DFT results

Formula & Space group & Case & Method & Remark & Result \\
\hline
TaRh$_{2}$ & Cmcm & (010)-plane biaxial strain: -3.6% & r2SCAN & without LO-TO splitting & highest Γ-point phonon frequency 251 cm^-1 \\
InAlO$_{3}$ & R3m & - & PBEsol & - & average volume per atom 10.9 Å³ per atom \\